{"compound": "gas-phase reaction MoCl4(PMe3)2 + SiH4 → MoHCl3(PMe3)2 + SiH3Cl", "method": "r2SCAN-D4//PBE0-D3(BJ)", "remark": "not checked against measurements; oxidative addition wasn't searched", "one-step activation enthalpy at 298 K relative to the separated reactants [kJ mol⁻¹]": 139.3}
{"compound": "gas-phase reaction CoCp(chd) + NH3 → Co(NH2)(chd) + CpH", "system": "chd: 1,3-cyclohexadiene", "method": "ωB97M-V//PBE0-D3(BJ)", "remark": "not checked against measurements; spin-contaminated; the products need a change of spin; the barrier from the reactants' complex may be much higher", "one-step activation enthalpy at 298 K relative to the separated reactants [kJ mol⁻¹]": 194.7, "Δ‡G (one step, 298 K, 1 bar, from separated reactants) [kJ mol⁻¹]": 237, "Δ‡G (one step, 500 K, 1 bar, from separated reactants) [kJ mol⁻¹]": 267, "Δ‡G (one step, 700 K, 1 bar, from separated reactants) [kJ mol⁻¹]": 297}